| compound | space group | case | functional | result |
|---|---|---|---|---|
| Nb2Zr4SiCN4 | Cm | - | LDA | DOS within ~0.4 eV of EF 0.458 states/eV per atom |
| ordered W0.5Mo0.5STe | P3m1 | As at the S position (next to 3 Mo), substituted fraction x = 1/8 | rev-vdW-DF2 | ΔE_sub 1.56 eV |